DFT results

rutile modification of TiO2, I-4 phase, (001) film, biaxial strain of +3%
functional: r2SCAN+rVV10
remark: not checked against measurements
E(strained) − E(stress-free): 56.6 meV per formula unit
mean of the two in-plane principal stresses (tension taken as positive): 8.5 GPa